First-principles data

| Crystal | System | Functional | Remark | Ru 3d5/2 core-level binding energy (CLBE, Fermi-level reference, aligned to one measured peak) [eV] | Ruthenium 3d5/2 core-electron binding energy shift (ΔCEBE) from the same level in the substrate [eV] |
|---|---|---|---|---|---|
| Ru(0001), with a quarter layer of O in hcp hollows (2×2) | surface Ru atom (bonded to 9 Ru, and to Cl of the adsorbate; 1.2 Å below the adsorbate-free surface's top heavy atom; one of 2 alike) beside reacted SiMe3Cl (split into C3H9Si (on O) and Cl (on Ru)), coverage 0.99 per nm² | PBEsol ΔSCF on r2SCAN+rVV10 geometries | its lab check passed, but had no case like this; other products may be lower | 279.68 | -0.31 |